Calculated properties

clean strained-Si (001) surface (2×1, +1.5% in-plane strain), neutral Bi atom on Si's site, in-plane supercell area 2.44 nm² / r2SCAN+rVV10 (remark: the reference's carrier lies at the surface, so it depends on that one's depth) / d_avg of the Bi–host bonds with Bi in atomic layer 6: 2.64 angstrom / mean Bi–host bond distance at a ninth-layer site: 2.63 angstrom